With r²SCAN, we obtain for rutile-type rhodium dioxide a near-Fermi-level density of states (DOS, window half-width ≈ 0.4 eV) of 0.564 states/eV per atom. Calculations on Cd substituting for Sn in Au5Sn in R32 (1 in 4) with GGA-PBE (remark: doubtful) yield a near-Fermi-level density of states (DOS, window half-width ≈ 0.4 eV) of 0.318 states/eV per atom. With GGA-PBEsol, we obtain for ordered ZrScIn₀.₅Ga₀.₅ in P6̄m2 (remark: doubtful) a near-Fermi-level density of states (DOS, window half-width ≈ 0.4 eV) of 1.347 states/eV per atom. Calculations on Ag substituting for Au (AgAu) in TiAu₄ in C2/m (1 of 24 replaced) with AM05 (remark: doubtful) yield a near-Fermi-level density of states (DOS, window half-width ≈ 0.4 eV) of 0.483 states/eV per atom.